Simulation summary

Crystal & Space group & Functional & Remark & Result \\
\hline
thortveitite-type erbium disilicate & - & r²SCAN & - & max. phonon frequency 1158 cm-1; highest zone-centre LO frequency 1158 cm-1; mean phonon frequency 448 cm-1; Debye temperature θ$_D$ from the average phonon frequency 860 K; width of the largest phonon bandgap 161 cm-1; ZPE 83.4 meV per atom \\
Ca5NbN4F2 & Amm2 & r²SCAN & has imaginary modes; may be too low, without LO-TO splitting & max. phonon frequency 781 cm-1 \\
PdAgF$_6$ & P$\bar{1}$, No. 2 & r²SCAN & - & max. phonon frequency 628 cm-1; highest zone-centre LO frequency 628 cm-1; mean phonon frequency 282 cm-1; Debye temperature θ$_D$ from the average phonon frequency 541 K; width of the largest phonon bandgap 121 cm-1; ZPE 52.4 meV per atom \\
Al$_2$Ba$_3$N$_4$ & Pnna, No. 52 & r²SCAN & - & max. phonon frequency 716 cm-1; highest zone-centre LO frequency 716 cm-1; mean phonon frequency 314 cm-1; Debye temperature θ$_D$ from the average phonon frequency 602 K; width of the largest phonon bandgap 0 cm-1; ZPE 58.4 meV per atom \\
Ba3MgTaNbO9 & P3m1 & r²SCAN & - & max. phonon frequency 810 cm-1; highest zone-centre LO frequency 803 cm-1; mean phonon frequency 311 cm-1; Debye temperature θ$_D$ from the average phonon frequency 597 K; width of the largest phonon bandgap 50 cm-1; ZPE 57.8 meV per atom \\
MoSrSiO$_5$ & C2/c, No. 15 & r2SCAN+U & - & max. phonon frequency 986 cm-1; highest zone-centre LO frequency 974 cm-1; mean phonon frequency 408 cm-1; Debye temperature θ$_D$ from the average phonon frequency 783 K; width of the largest phonon bandgap 115 cm-1; ZPE 75.9 meV per atom \\
DyLiS$_2$ & R$\bar{3}$m, No. 166 & r²SCAN & - & max. phonon frequency 360 cm-1; highest zone-centre LO frequency 360 cm-1; mean phonon frequency 189 cm-1; Debye temperature θ$_D$ from the average phonon frequency 363 K; width of the largest phonon bandgap 0 cm-1; ZPE 35.2 meV per atom \\
PtBa$_8$Si$_2$O$_{14}$ & C2/m, No. 12 & r²SCAN & - & max. phonon frequency 958 cm-1; highest zone-centre LO frequency 954 cm-1 \\
La$_4$O$_4$S$_3$ & Amm2, No. 38 & r²SCAN & - & max. phonon frequency 539 cm-1; highest zone-centre LO frequency 522 cm-1; mean phonon frequency 238 cm-1; Debye temperature θ$_D$ from the average phonon frequency 457 K; width of the largest phonon bandgap 0 cm-1; ZPE 44.3 meV per atom \\
GaCdCuS$_3$ & Cm, No. 8 & r²SCAN & - & max. phonon frequency 389 cm-1; highest zone-centre LO frequency 389 cm-1; mean phonon frequency 199 cm-1; Debye temperature θ$_D$ from the average phonon frequency 381 K; width of the largest phonon bandgap 62 cm-1; ZPE 37.0 meV per atom \\
Ni$_3$K$_2$F$_8$ & C2/m, No. 12 & r2SCAN+U & - & max. phonon frequency 481 cm-1; highest zone-centre LO frequency 481 cm-1; mean phonon frequency 255 cm-1; Debye temperature θ$_D$ from the average phonon frequency 489 K; width of the largest phonon bandgap 0 cm-1; ZPE 47.4 meV per atom \\
MnSnSe4 & P2/m & r2SCAN+rVV10 & may be too low, without LO-TO splitting & max. phonon frequency 278 cm-1 \\
H6 Mn1 O16 S4 & P2$_{1}$/c, monoclinic & r2SCAN+U+rVV10 & - & max. phonon frequency 3202 cm-1; highest zone-centre LO frequency 3202 cm-1; mean phonon frequency 763 cm-1; Debye temperature θ$_D$ from the average phonon frequency 1463 K; width of the largest phonon bandgap 1321 cm-1; ZPE 141.8 meV per atom \\
MgCa$_2$Cs$_3$Cl$_9$ & P$\bar{3}$m1, No. 164 & r2SCAN+rVV10 & - & max. phonon frequency 330 cm-1; highest zone-centre LO frequency 330 cm-1; mean phonon frequency 137 cm-1; Debye temperature θ$_D$ from the average phonon frequency 263 K; width of the largest phonon bandgap 0 cm-1; ZPE 25.5 meV per atom \\
PtScP & Pnma, No. 62 & r²SCAN & may be too low, without LO-TO splitting & max. phonon frequency 383 cm-1 \\
PtMg$_2$ & I4/mcm, No. 140 & r²SCAN & - & max. phonon frequency 347 cm-1; mean phonon frequency 183 cm-1; Debye temperature θ$_D$ from the average phonon frequency 351 K; width of the largest phonon bandgap 9 cm-1; ZPE 34.0 meV per atom; specific isochoric heat capacity c$_v$ at T = 298 K 0.285 J/(g K) \\